First-principles data

Cd substituting for Co in Co2FeSi (Fm-3m) (1 in 16) was studied in PBEsol+DMFT, where its largest lasting moment of a d shell in the paramagnet equals 2.446 μB and its largest instantaneous moment of a d shell equals 2.668 μB.

Within HSE06, intermetallic Ti5MnIr6 (P2/m) (remark: not the ground state) is found to have a density of states within about 0.4 eV of the Fermi level of 0.392 states/eV per atom, a spin polarisation near the Fermi level of -12.43 % and a largest spin moment on one atom of 4.277 μB.